Computed values

Crystal  Space group  Case  Theory  Remark  Result  observed
ordered Hg₀.₅Zn₀.₅C₂N₂S₂  P1  neutral antisite carbon on the nitrogen sublattice, 28-atom host supercell  BLYP  -  computed largest gap near EF 1.829 eV; computed gap between the highest occupied and lowest unoccupied levels 0.395 eV  -
calcium tungsten oxide CaWO₄  I4₁/a  (101) surface plane, 9.5 Å thick layer  HLE17  -  electron affinity 3.53 eV  -
RaSrBr4  R-3m  neutral Sr vacancy, 24-atom cell  rSCAN  -  total magnetic moment per cell 2 μ_B; maximum spin magnetic moment on a single atom 0.162 μ_B  -
V3Rh2Pt  P4/mmm  -  LDA  doubtful: it includes the strain energy of another functional's geometry  heat of formation -0.42 eV atom⁻¹  -
ordered In₀.₂₅Ga₀.₇₅P  Pm3̄m  -  PBEsol  -  volume per atom 17.5 Å^3/atom  -
hafnium titanium vanadium nitride Hf₂Ti₂VN₅  R3̄m  neutral nitrogen vacancy (next to 3 Ti and 3 V), vs. pure elements, 40 atoms/cell  r2SCAN  -  defect formation energy 2.07 eV  -
CoNiAuAgSn₄  Cm  -  MACE-MPA-0 (machine-learned potential)  -  bulk modulus B0 82 GPa  -
NiPS  Pca2₁  (110) surface plane, 7.7 Å thick layer  optB86b-vdW  -  density of states N(E) averaged over approximately EF ± 0.2 eV 0.440 states/eV per atom  -
cesium sodium titanium fluoride Cs₂NaTiF₆  Fm3̄m  (110) surface plane, 6.2 Å thick layer  HISS  doubtful: this k-mesh is coarse for a metal  electron affinity 1.42 eV  -
tantalum chromium aluminum carbide TaCrAlC  P6₃mc  (101̄0) surface plane, 5.1 Å thick layer  PET-OMat-S (machine-learned potential)  -  γ_surf 2.46 J/m2  -
Ti-Zn-Al compound Ti₂ZnAl  P4/mmm  -  PET-OMat-S (machine-learned potential)  -  elastic tensor component C44 98.73 GPa; Poisson's ratio (Voigt–Reuss–Hill average) 0.287; longitudinal sound velocity vl (polycrystalline) 5.967 km s⁻¹; transverse wave speed cT in a polycrystalline solid 3.262 km s⁻¹; elastic-constant Debye temperature TD 431.2 K  -
TaW₃S₅Te₃  Pm  neutral tellurium vacancy (site 1 of 3), 24-atom host supercell  rVV10  -  density of states N(E) averaged over approximately EF ± 0.4 eV 0.427 states/eV per atom  -
CuAu-ordered CuInS₂  -  cadmium incorporated on the indium sublattice, 1 in every 8 substituted  r²SCAN+rVV10  -  computed largest gap near EF 0.470 eV; computed gap between the highest occupied and lowest unoccupied levels 0.000 eV  undoped CuInS2 (chalcopyrite, I-42d): band gap 1.5 eV
SrAgZnSi2  I-4m2  (100) surface, 6.4 Å film  PBEsol  -  WF 3.85 eV  -
Ti-Pt-Cu-Al compound Ti₂PtCuAl₂  P6̄m2  (112̄0) surface plane, 6.5 Å thick layer  PET-OMAD-S (machine-learned potential)  -  γ_surf 1.86 J/m2  -
kotulskite (PdTe)  P63/mmc  (11-20) surface, 6.2 Å film  LDA  doubtful: it includes the strain energy of another functional's geometry  γ_surf 0.72 J/m2  -
Hf3Au5  P4/mmm  (110) surface, 7.4 Å film  HSE06  doubtful: it includes the strain energy of another functional's geometry  γ_surf 1.37 J/m2  -
GeBrAt  P3m1  neutral At-on-Br antisite, 27-atom cell, from the pure elements  LDA  -  defect formation energy 0.89 eV  -
AcHO2  P21  -  PBEsol  -  arithmetic mean of the Voigt and Reuss shear moduli 36.53 GPa; Hill-averaged Young's modulus 94.90 GPa; Poisson's ratio (Voigt–Reuss–Hill average) 0.299; longitudinal sound velocity vl (polycrystalline) 4.081 km s⁻¹; transverse wave speed cT in a polycrystalline solid 2.185 km s⁻¹  -
ordered Cd₀.₂Hg₀.₈S₀.₅Se₀.₅  P1  chlorine incorporated on the selenium sublattice (site 2 of 5), 1 in every 10 substituted  PBEsol  -  computed gap between the highest occupied and lowest unoccupied levels 0.000 eV  -
Pb₂SnS₂Se  P3̄m1  -  LDA  doubtful: it includes the strain energy of another functional's geometry  heat of formation -0.51 eV atom⁻¹  -
K₃Na₃Nb₈P₅O₃₅  R32  fluorine incorporated on the oxygen sublattice (site 6 of 7), 1 in every 35 substituted  SevenNet-l3i5 (machine-learned potential)  -  substitutional energy 0.41 eV  -
TaZn2  P63/mmc  -  r2SCAN  -  lattice constant a 5.008 Å; lattice parameter c 8.036 Å  a = 5.07, c = 8.21 Å (MgZn2 type (C14))
Ca-Ni-Bi compound Ca₄Ni₃Bi₈  P4̄m2  neutral bismuth vacancy (site 1 of 4), 30-atom host supercell  LDA  doubtful: the cells may differ in a second way, such as a distortion that only some of them made, so their differences needn't come from the stated change  density of states N(E) averaged over approximately EF ± 0.4 eV 0.605 states/eV per atom  -